Computed values

crystal; case; method; remark; result
one fluorine atom on free-standing monolayer hexagonal BN with a Stone–Wales defect; relaxed defect with distinct sides, one designated upper; r2SCAN+rVV10; "r2SCAN+rVV10 missed the one such barrier measured; bonds of the sheet break open; the atom heals the defect"; "barrier to pass through the sheet from where it lands, from above 3.49 eV; penetration barrier from the landing site, approaching from below 3.49 eV; relative energy ΔE at the permeation TS (vs. free atom) 0.03 eV; relative energy at the transition state for passing through the sheet (reference ½ F2) 0.87 eV; ΔE_TS (permeation, pristine-sheet adatom reference) 1.65 eV"
one Cs atom on suspended single-layer 1H-WSe2 with a vacancy cluster of one W plus three nearest-neighbour Se atoms, cut from the top face; -; HSE06+rVV10 on r2SCAN+rVV10 geometries; "not checked against measurements; the saddle is unconfirmed"; "penetration barrier from above, relative to the landing site 3.99 eV; activation energy for passing through the sheet from below, starting from the landing site 3.95 eV"
one Br atom on free-standing graphene with a single C vacancy whose 3 rim atoms are replaced by N; -; RPBE-D3(0) on r2SCAN+rVV10 geometries; "r2SCAN+rVV10 missed the one such barrier measured; bonds of the sheet break open; the atom probably desorbs more easily than it passes; partly strain, at r2SCAN+rVV10's lattice constant"; "ΔE‡ for passage through the sheet (from the landing site) 6.25 eV; E_pen from the most stable site 6.26 eV"
single Ir atom on suspended h-BN monolayer with a tetravacancy centred on one N whose 6 edge atoms are each terminated by one H; -; RPBE on r2SCAN+rVV10 geometries; not checked against measurements; E_b for penetration through the sheet, from the landing site 0.34 eV
one Se atom on free-standing graphene with a single C vacancy whose 3 rim atoms are replaced by N; -; rev-vdW-DF2 on r2SCAN+rVV10 geometries; "r2SCAN+rVV10 missed the one such barrier measured; bonds of the sheet break open; the atom probably desorbs more easily than it passes; partly strain, at r2SCAN+rVV10's lattice constant"; ΔE‡ for passage through the sheet (from the landing site) 3.56 eV
one Cl atom on free-standing pristine monolayer 1H-MoS2; -; RPBE-D3(0) on r2SCAN+rVV10 geometries; "r2SCAN+rVV10 missed the one such barrier measured; bonds of the sheet break open; new bonds form within the sheet; the atom probably desorbs more easily than it passes; partly strain, at r2SCAN+rVV10's lattice constant"; ΔE‡ for passage through the sheet (from the landing site) 8.05 eV
one Ca atom on free-standing monolayer 1H-MoS2 with a 21.8° tilt boundary of pentagons and heptagons, with Mo-Mo bonds; -; rev-vdW-DF2 on r2SCAN+rVV10 geometries; "not checked against measurements; the saddle is unconfirmed"; E_b for penetration through the sheet, from the landing site 5.14 eV
one N atom on free-standing graphene with one O_4V_2 centre (a divacancy whose 4 rim atoms are O); -; rev-vdW-DF2 on r2SCAN+rVV10 geometries; "r2SCAN+rVV10 missed the one such barrier measured; bonds of the sheet break open; partly strain, at r2SCAN+rVV10's lattice constant"; "ΔE‡ for passage through the sheet (from the landing site) 1.85 eV; relative energy ΔE at the permeation TS (vs. free atom) -0.70 eV; relative energy at the transition state for passing through the sheet (reference ½ N2) 4.41 eV; ΔE_TS (permeation, pristine-sheet adatom reference) 0.08 eV"
lone Si atom on free-standing monolayer h-BN with a hexagonal hole made by removing the six atoms of one ring; -; r2SCAN+rVV10; "r2SCAN+rVV10 missed the one such barrier measured; the atom falls into the opening, which then holds it; leaving the opening costs more"; ΔE‡ for passage through the sheet (from the landing site) 0.00 eV
one Pb adatom on free-standing monolayer 1H-MoS2 with one Mo replaced by Nb; -; r2SCAN+rVV10; not checked against measurements; E_b for penetration through the sheet, from the landing site 7.87 eV
one Sc atom on free-standing monolayer 1T-HfS2 with one S vacancy in the upper face; -; HSE06+rVV10 on r2SCAN+rVV10 geometries; "not checked against measurements; may not be converged"; "penetration barrier from above, relative to the landing site 2.48 eV; activation energy for passing through the sheet from below, starting from the landing site 2.62 eV"
one B atom on free-standing monolayer h-BN with a 21.8° tilt boundary of pentagons and heptagons, with B-B bonds; relaxed defect with distinct sides, one designated upper; rev-vdW-DF2 on r2SCAN+rVV10 geometries; "r2SCAN+rVV10 missed the one such barrier measured; bonds of the sheet break open; the top is no saddle, but the path's highest minimum; only between two bound sites, not for getting free; leaving the opening costs more; changing places with one of the sheet's atoms may be far easier; partly strain, at r2SCAN+rVV10's lattice constant"; "barrier to pass through the sheet from where it lands, from above 0.75 eV; penetration barrier from the landing site, approaching from below 0.00 eV"
one Nb atom on a free-standing 1H-WS2 sheet missing one complete WS_6 trigonal prism; -; RPBE on r2SCAN+rVV10 geometries; "not checked against measurements; the empty opening is metastable; leaving the opening costs more"; E_b for penetration through the sheet, from the landing site 0.36 eV
one Bi atom on a free-standing 1H-MoSe2 sheet with an O impurity on one Se site of the upper surface; -; HSE06+rVV10 on r2SCAN+rVV10 geometries; "not checked against measurements; assumes that the spin changes freely"; "penetration barrier from above, relative to the landing site 4.66 eV; activation energy for passing through the sheet from below, starting from the landing site 4.47 eV"
one In atom adsorbed on 4% biaxially tensile-strained free-standing pristine monolayer 1H-WSe2; -; r2SCAN+rVV10; not checked against measurements; E_b for penetration through the sheet, from the landing site 3.69 eV
one Ca atom on free-standing monolayer InSe with one Se vacancy in the upper face; -; RPBE on r2SCAN+rVV10 geometries; "not checked against measurements; from below, a trap on the path costs more to leave; leaving the opening costs more"; "penetration barrier from above, relative to the landing site 1.35 eV; activation energy for passing through the sheet from below, starting from the landing site 1.82 eV"